Relaxed structures from a DFT study of interstitial Ga at the 30° Shockley partial in Si (Fd-3m)

They can include metastable forms and reference structures, such as a clean host or a free molecule. Learned potentials proposed many of the starting structures, and made any amorphous part.

The defect in the perfect supercell (GaSi576, charge -3), relaxed in r2SCAN:
577
Lattice="20.0042 -18.8602 0 20.0042 18.8602 0 0 0 15.3993" pbc="T T T"
Si 19.999 -16.505 0.003
Si 22.22 -15.72 0.005
Si 15.555 -13.36 0.003
Si 22.203 -13.362 0.009
Si 17.776 -12.575 0.003
Si 24.418 -12.572 0.02
Si 11.113 -10.216 0.003
Si 17.778 -10.217 0.002
Si 24.434 -10.215 0.002
Si 13.335 -9.431 0.003
Si 19.999 -9.43 0.003
Si 26.652 -9.418 0.018
Si 13.336 -7.074 0.002
Si 20.002 -7.073 0.002
Si 26.665 -7.06 0.003
Si 8.891 -6.288 0.003
Si 15.558 -6.289 0.002
Si 22.223 -6.286 0.002
Si 28.88 -6.259 0.021
Si 8.891 -3.931 0.003
Si 15.56 -3.932 0.002
Si 22.225 -3.928 0.001
Si 28.888 -3.908 0.009
Si 35.564 -3.926 0.003
Si 4.444 -3.148 0.004
Si 11.114 -3.147 0.003
Si 17.781 -3.145 0.002
Si 24.447 -3.141 0.002
Si 31.117 -3.138 0.004
Si 4.441 -0.79 0.003
Si 11.115 -0.79 0.003
Si 17.783 -0.788 0.001
Si 24.448 -0.784 0.002
Si 31.117 -0.781 0.003
Si 37.784 -0.786 0.004
Si 6.665 -0.007 0.003
Si 13.339 -0.009 0.003
Si 20.005 -0.001 0.002
Si 26.67 0.003 0.003
Si 33.339 0.001 0.004
Si 6.657 2.349 0.004
Si 13.345 2.348 0.007
Si 20.007 2.357 0.002
Si 26.672 2.36 0.003
Si 33.339 2.359 0.003
Si 8.887 3.115 0.006
Si 15.565 3.138 0.003
Si 22.228 3.144 0.003
Si 28.894 3.144 0.003
Si 35.561 3.143 0.004
Si 8.868 5.469 0.036
Si 15.571 5.495 0.007
Si 22.23 5.501 0.003
Si 28.895 5.502 0.003
Si 17.791 6.286 0.004
Si 24.451 6.287 0.003
Si 31.117 6.286 0.003
Si 17.786 8.643 0.003
Si 24.451 8.645 0.003
Si 11.134 8.675 0.038
Si 13.36 9.44 0.005
Si 20.007 9.429 0.004
Si 26.673 9.43 0.004
Si 13.34 11.798 0.005
Si 20.005 11.786 0.003
Si 26.673 11.787 0.003
Si 15.564 12.576 0.004
Si 22.227 12.572 0.004
Si 22.226 14.929 0.004
Si 17.782 15.716 0.004
Si 20.002 18.857 0.004
Si 11.172 6.243 0.101
Si 18.888 -15.719 1.929
Si 18.882 -13.361 1.93
Si 25.548 -13.364 1.929
Si 14.444 -12.574 1.928
Si 21.1 -12.574 1.934
Si 14.445 -10.217 1.927
Si 21.107 -10.216 1.928
Si 27.778 -10.213 1.93
Si 10.002 -9.431 1.928
Si 16.668 -9.432 1.927
Si 23.329 -9.429 1.93
Si 29.995 -9.418 1.946
Si 10.002 -7.073 1.928
Si 16.669 -7.075 1.926
Si 23.334 -7.071 1.927
Si 30.005 -7.061 1.93
Si 12.225 -6.289 1.928
Si 18.891 -6.288 1.927
Si 25.555 -6.281 1.93
Si 32.229 -6.283 1.93
Si 5.557 -3.931 1.928
Si 12.226 -3.932 1.927
Si 18.892 -3.931 1.926
Si 25.558 -3.924 1.927
Si 32.228 -3.926 1.928
Si 7.779 -3.146 1.929
Si 14.449 -3.149 1.927
Si 21.114 -3.144 1.926
Si 27.777 -3.13 1.933
Si 34.451 -3.143 1.928
Si 1.109 -0.788 1.928
Si 7.779 -0.789 1.928
Si 14.451 -0.792 1.928
Si 21.116 -0.786 1.926
Si 27.78 -0.776 1.93
Si 34.45 -0.785 1.928
Si 3.332 -0.003 1.929
Si 10.003 -0.008 1.929
Si 16.672 -0.004 1.927
Si 23.338 0.001 1.927
Si 30.005 0.003 1.929
Si 36.672 -0.001 1.929
Si 10.004 2.349 1.934
Si 3.329 2.355 1.928
Si 16.676 2.354 1.928
Si 23.34 2.358 1.927
Si 30.005 2.36 1.928
Si 36.671 2.356 1.928
Si 5.55 3.139 1.93
Si 12.234 3.111 1.939
Si 18.897 3.142 1.928
Si 25.561 3.145 1.928
Si 32.227 3.144 1.928
Si 18.901 5.499 1.929
Si 25.563 5.502 1.927
Si 32.227 5.501 1.928
Si 7.763 6.29 1.946
Si 14.48 6.288 1.94
Si 21.121 6.287 1.928
Si 27.784 6.287 1.928
Si 14.456 8.645 1.934
Si 21.119 8.644 1.928
Si 27.784 8.645 1.928
Si 16.678 9.43 1.929
Si 23.34 9.43 1.929
Si 16.672 11.788 1.928
Si 23.339 11.787 1.928
Si 18.895 12.573 1.929
Si 25.562 12.572 1.929
Si 18.894 14.931 1.929
Si 21.115 15.715 1.929
Si 12.284 5.459 2.017
Si 20.001 -16.504 3.853
Si 22.223 -15.718 3.853
Si 15.553 -13.36 3.853
Si 22.218 -13.361 3.852
Si 17.774 -12.575 3.854
Si 24.44 -12.573 3.854
Si 11.113 -10.216 3.853
Si 17.777 -10.217 3.852
Si 24.444 -10.216 3.852
Si 13.335 -9.432 3.853
Si 19.998 -9.43 3.853
Si 26.665 -9.428 3.854
Si 13.336 -7.075 3.852
Si 20.001 -7.073 3.852
Si 26.669 -7.07 3.852
Si 8.891 -6.289 3.853
Si 15.559 -6.291 3.852
Si 22.223 -6.286 3.852
Si 28.89 -6.281 3.854
Si 8.892 -3.932 3.853
Si 15.561 -3.935 3.85
Si 22.225 -3.928 3.851
Si 28.892 -3.923 3.853
Si 35.563 -3.929 3.853
Si 4.446 -3.145 3.854
Si 11.114 -3.149 3.853
Si 17.782 -3.146 3.851
Si 24.446 -3.14 3.852
Si 31.115 -3.142 3.853
Si 4.445 -0.787 3.853
Si 11.116 -0.792 3.854
Si 17.785 -0.789 3.851
Si 24.448 -0.783 3.852
Si 31.116 -0.784 3.853
Si 37.784 -0.787 3.853
Si -0.002 -0.002 3.853
Si 6.667 -0.003 3.853
Si 13.341 -0.015 3.857
Si 20.006 -0.001 3.851
Si 26.669 0.006 3.854
Si 33.339 0 3.853
Si 13.348 2.339 3.861
Si 6.666 2.355 3.853
Si 20.008 2.356 3.851
Si 26.671 2.362 3.854
Si 33.338 2.357 3.853
Si 8.888 3.139 3.854
Si 15.566 3.138 3.853
Si 22.229 3.144 3.852
Si 28.894 3.145 3.853
Si 35.56 3.142 3.853
Si 8.891 5.495 3.856
Si 15.58 5.496 3.862
Si 22.233 5.501 3.852
Si 28.895 5.502 3.853
Si 11.11 6.288 3.871
Si 17.798 6.286 3.858
Si 24.453 6.288 3.852
Si 31.116 6.287 3.853
Si 11.118 8.645 3.857
Si 17.788 8.643 3.854
Si 24.452 8.645 3.853
Si 13.339 9.431 3.855
Si 20.009 9.43 3.854
Si 26.674 9.43 3.853
Si 13.337 11.789 3.853
Si 20.007 11.788 3.853
Si 26.674 11.787 3.853
Si 15.56 12.573 3.853
Si 22.229 12.573 3.854
Si 22.228 14.93 3.853
Si 17.782 15.715 3.853
Si 18.889 -15.718 5.778
Si 18.887 -13.361 5.777
Si 25.556 -13.361 5.775
Si 14.442 -12.575 5.778
Si 21.108 -12.574 5.777
Si 14.445 -10.217 5.777
Si 21.11 -10.216 5.776
Si 27.781 -10.216 5.775
Si 10.002 -9.431 5.778
Si 16.666 -9.432 5.777
Si 23.332 -9.43 5.776
Si 30.002 -9.428 5.776
Si 10.003 -7.074 5.778
Si 16.669 -7.075 5.777
Si 23.334 -7.072 5.775
Si 30.005 -7.07 5.775
Si 12.225 -6.291 5.778
Si 18.89 -6.288 5.777
Si 25.556 -6.284 5.776
Si 32.227 -6.286 5.776
Si 5.558 -3.93 5.778
Si 12.226 -3.934 5.777
Si 18.892 -3.93 5.776
Si 25.558 -3.927 5.776
Si 32.228 -3.928 5.777
Si 14.451 -3.155 5.777
Si 7.78 -3.146 5.778
Si 21.113 -3.143 5.776
Si 27.779 -3.139 5.776
Si 34.45 -3.144 5.778
Si 1.11 -0.787 5.778
Si 7.78 -0.788 5.777
Si 14.455 -0.801 5.776
Si 21.116 -0.786 5.776
Si 27.781 -0.782 5.777
Si 34.45 -0.786 5.777
Si 3.332 -0.002 5.778
Si 10.003 -0.005 5.777
Si 16.674 -0.005 5.776
Si 23.337 0.002 5.777
Si 30.004 0.001 5.777
Si 36.673 -0.001 5.778
Si 3.331 2.356 5.777
Si 10.003 2.353 5.776
Si 16.678 2.353 5.776
Si 23.339 2.359 5.777
Si 30.005 2.359 5.777
Si 36.672 2.357 5.777
Si 5.553 3.142 5.777
Si 12.226 3.136 5.776
Si 18.899 3.141 5.777
Si 25.56 3.148 5.778
Si 32.227 3.143 5.778
Si 12.233 5.495 5.776
Si 18.909 5.499 5.777
Si 25.562 5.504 5.778
Si 32.225 5.5 5.777
Si 7.773 6.287 5.775
Si 14.454 6.287 5.777
Si 21.127 6.287 5.778
Si 27.784 6.287 5.778
Si 14.452 8.644 5.776
Si 21.121 8.645 5.778
Si 27.784 8.645 5.778
Si 16.674 9.43 5.777
Si 23.342 9.43 5.778
Si 16.672 11.787 5.777
Si 23.34 11.788 5.778
Si 18.894 12.573 5.778
Si 25.562 12.573 5.778
Si 18.893 14.93 5.778
Si 21.116 15.716 5.778
Si 20.001 -16.504 7.701
Si 22.222 -15.718 7.701
Si 15.553 -13.361 7.701
Si 22.218 -13.361 7.7
Si 17.773 -12.575 7.7
Si 24.44 -12.573 7.697
Si 11.113 -10.216 7.703
Si 17.777 -10.217 7.701
Si 24.443 -10.216 7.699
Si 13.335 -9.432 7.703
Si 19.998 -9.43 7.7
Si 26.665 -9.428 7.697
Si 13.336 -7.075 7.702
Si 20.001 -7.073 7.7
Si 26.669 -7.07 7.7
Si 8.892 -6.289 7.703
Si 15.559 -6.292 7.703
Si 22.223 -6.286 7.7
Si 28.89 -6.282 7.698
Si 8.892 -3.932 7.702
Si 15.561 -3.935 7.702
Si 22.225 -3.928 7.7
Si 28.891 -3.924 7.7
Si 35.563 -3.929 7.702
Si 4.446 -3.145 7.703
Si 11.114 -3.149 7.702
Si 17.782 -3.146 7.702
Si 24.446 -3.141 7.7
Si 31.115 -3.142 7.701
Si 4.445 -0.787 7.702
Si 11.117 -0.792 7.699
Si 17.784 -0.789 7.701
Si 24.448 -0.783 7.701
Si 31.116 -0.784 7.701
Si 37.784 -0.787 7.703
Si -0.002 -0.002 7.702
Si 6.667 -0.003 7.702
Si 13.341 -0.015 7.696
Si 20.006 -0.001 7.702
Si 26.669 0.006 7.7
Si 33.338 -0.001 7.702
Si 13.348 2.339 7.69
Si 6.665 2.355 7.7
Si 20.008 2.356 7.702
Si 26.671 2.362 7.702
Si 33.338 2.357 7.702
Si 8.888 3.138 7.698
Si 15.565 3.138 7.7
Si 22.229 3.144 7.703
Si 28.894 3.145 7.702
Si 35.56 3.142 7.702
Si 8.89 5.495 7.694
Si 15.579 5.496 7.691
Si 22.233 5.501 7.704
Si 28.895 5.502 7.703
Si 11.109 6.288 7.681
Si 17.797 6.286 7.697
Si 24.453 6.288 7.704
Si 31.116 6.286 7.703
Si 11.117 8.645 7.694
Si 17.789 8.643 7.7
Si 24.452 8.645 7.704
Si 13.338 9.431 7.698
Si 20.009 9.43 7.702
Si 26.674 9.43 7.703
Si 13.337 11.789 7.7
Si 20.006 11.787 7.702
Si 26.674 11.787 7.703
Si 15.56 12.573 7.702
Si 22.229 12.573 7.703
Si 22.228 14.93 7.703
Si 17.781 15.716 7.702
Si 12.283 5.458 9.534
Si 18.888 -15.719 9.626
Si 18.882 -13.361 9.624
Si 25.547 -13.365 9.621
Si 14.445 -12.574 9.627
Si 21.099 -12.574 9.62
Si 14.446 -10.217 9.627
Si 21.108 -10.216 9.624
Si 27.778 -10.213 9.62
Si 10.002 -9.431 9.628
Si 16.668 -9.432 9.627
Si 23.329 -9.429 9.622
Si 29.994 -9.419 9.605
Si 10.003 -7.074 9.628
Si 16.67 -7.075 9.627
Si 23.334 -7.071 9.625
Si 30.005 -7.061 9.622
Si 12.225 -6.289 9.627
Si 18.891 -6.288 9.626
Si 25.554 -6.282 9.622
Si 32.229 -6.282 9.624
Si 5.557 -3.931 9.627
Si 12.226 -3.932 9.627
Si 18.892 -3.931 9.626
Si 25.557 -3.924 9.624
Si 32.228 -3.926 9.625
Si 7.78 -3.147 9.627
Si 14.449 -3.149 9.626
Si 21.114 -3.144 9.626
Si 27.776 -3.131 9.62
Si 34.451 -3.143 9.626
Si 1.109 -0.788 9.627
Si 7.779 -0.789 9.626
Si 14.451 -0.792 9.624
Si 21.116 -0.786 9.626
Si 27.78 -0.776 9.624
Si 34.45 -0.785 9.627
Si 3.332 -0.003 9.627
Si 10.003 -0.008 9.624
Si 16.672 -0.004 9.626
Si 23.337 0.001 9.626
Si 30.004 0.003 9.626
Si 36.672 -0.001 9.627
Si 10.004 2.349 9.618
Si 3.329 2.355 9.625
Si 16.675 2.354 9.625
Si 23.339 2.358 9.627
Si 30.005 2.36 9.627
Si 36.671 2.356 9.627
Si 5.55 3.139 9.623
Si 12.234 3.111 9.613
Si 18.897 3.142 9.627
Si 25.561 3.145 9.628
Si 32.227 3.144 9.627
Si 18.9 5.499 9.626
Si 25.563 5.503 9.629
Si 32.227 5.501 9.627
Si 7.761 6.29 9.605
Si 14.48 6.288 9.614
Si 21.12 6.287 9.627
Si 27.784 6.287 9.628
Si 14.457 8.645 9.618
Si 21.118 8.644 9.627
Si 27.784 8.645 9.628
Si 16.678 9.43 9.625
Si 23.34 9.43 9.628
Si 16.672 11.788 9.626
Si 23.339 11.787 9.628
Si 18.895 12.573 9.627
Si 25.562 12.572 9.628
Si 18.893 14.931 9.627
Si 21.115 15.715 9.627
Si 22.22 -15.721 11.549
Si 22.202 -13.363 11.543
Si 24.417 -12.572 11.531
Si 24.434 -10.215 11.549
Si 26.653 -9.419 11.533
Si 26.665 -7.061 11.548
Si 28.882 -6.26 11.532
Si 28.889 -3.908 11.544
Si 31.117 -3.139 11.549
Si 13.339 -0.009 11.55
Si 6.657 2.349 11.548
Si 13.345 2.348 11.545
Si 8.886 3.115 11.546
Si 8.866 5.468 11.512
Si 15.571 5.496 11.546
Si 11.172 6.243 11.451
Si 11.135 8.676 11.514
Si 13.361 9.44 11.547
Si 13.339 11.798 11.548
Si 19.998 -16.505 11.552
Si 15.555 -13.36 11.552
Si 17.777 -12.574 11.552
Si 11.113 -10.216 11.553
Si 17.778 -10.217 11.551
Si 13.335 -9.432 11.552
Si 20 -9.431 11.55
Si 13.336 -7.074 11.552
Si 20.002 -7.073 11.551
Si 8.891 -6.288 11.553
Si 15.559 -6.29 11.552
Si 22.223 -6.286 11.55
Si 8.891 -3.931 11.552
Si 15.56 -3.932 11.551
Si 22.225 -3.929 11.55
Si 35.564 -3.926 11.552
Si 4.444 -3.147 11.552
Si 11.114 -3.147 11.552
Si 17.782 -3.146 11.551
Si 24.447 -3.141 11.55
Si 4.441 -0.791 11.552
Si 11.115 -0.79 11.55
Si 17.783 -0.788 11.551
Si 24.448 -0.784 11.551
Si 31.116 -0.782 11.551
Si 37.784 -0.786 11.551
Si 6.665 -0.008 11.551
Si 20.005 -0.001 11.551
Si 26.67 0.003 11.552
Si 33.34 0.002 11.552
Si 20.007 2.357 11.551
Si 26.672 2.36 11.552
Si 33.339 2.359 11.552
Si 15.565 3.138 11.55
Si 22.228 3.144 11.552
Si 28.894 3.144 11.553
Si 35.561 3.143 11.552
Si 22.23 5.501 11.552
Si 28.895 5.502 11.553
Si 17.79 6.286 11.551
Si 24.451 6.288 11.553
Si 31.117 6.286 11.553
Si 17.785 8.643 11.551
Si 24.451 8.645 11.553
Si 20.007 9.429 11.552
Si 26.673 9.43 11.553
Si 20.005 11.787 11.552
Si 26.673 11.787 11.553
Si 15.563 12.576 11.551
Si 22.227 12.571 11.553
Si 22.226 14.929 11.553
Si 17.782 15.716 11.552
Si 20.001 18.857 11.552
Si 18.89 -15.717 13.478
Si 18.886 -13.36 13.476
Si 25.443 -13.402 13.474
Si 14.445 -12.574 13.477
Si 21.106 -12.572 13.476
Si 14.446 -10.217 13.477
Si 21.109 -10.215 13.476
Si 27.737 -10.185 13.475
Si 10.002 -9.431 13.478
Si 16.668 -9.432 13.477
Si 23.329 -9.428 13.476
Si 30.004 -9.301 13.476
Si 10.002 -7.073 13.477
Si 16.669 -7.075 13.476
Si 23.334 -7.071 13.475
Si 30.006 -6.948 13.476
Si 12.225 -6.289 13.477
Si 18.891 -6.288 13.476
Si 25.554 -6.281 13.475
Si 32.251 -6.26 13.475
Si 5.556 -3.931 13.477
Si 12.226 -3.931 13.477
Si 18.892 -3.93 13.476
Si 25.558 -3.924 13.476
Si 32.237 -3.908 13.476
Si 7.779 -3.146 13.477
Si 14.448 -3.147 13.476
Si 21.114 -3.144 13.476
Si 27.779 -3.137 13.476
Si 34.459 -3.132 13.478
Si 1.104 -0.793 13.477
Si 7.778 -0.789 13.477
Si 14.45 -0.79 13.476
Si 21.116 -0.786 13.476
Si 27.781 -0.78 13.476
Si 34.454 -0.778 13.477
Si 3.324 -0.014 13.477
Si 10.002 -0.008 13.477
Si 16.672 -0.003 13.476
Si 23.337 0.001 13.476
Si 30.005 0.002 13.477
Si 36.676 0.003 13.477
Si 3.314 2.34 13.476
Si 10.002 2.349 13.475
Si 16.675 2.354 13.476
Si 23.339 2.358 13.476
Si 30.005 2.359 13.477
Si 36.673 2.36 13.477
Si 5.537 3.111 13.476
Si 12.231 3.116 13.476
Si 18.896 3.142 13.476
Si 25.561 3.145 13.477
Si 32.227 3.143 13.477
Si 12.269 5.469 13.476
Si 18.898 5.5 13.477
Si 25.562 5.502 13.477
Si 32.227 5.501 13.477
Si 7.655 6.243 13.475
Si 14.474 6.288 13.477
Si 21.119 6.287 13.478
Si 27.784 6.287 13.478
Ga 9.996 7.076 13.474
Si 14.455 8.645 13.475
Si 21.118 8.644 13.477
Si 27.784 8.645 13.478
Si 16.676 9.43 13.477
Si 23.34 9.43 13.478
Si 16.671 11.788 13.477
Si 23.339 11.787 13.478
Si 18.893 12.571 13.478
Si 25.561 12.572 13.478
Si 18.89 14.927 13.477
Si 21.112 15.711 13.478
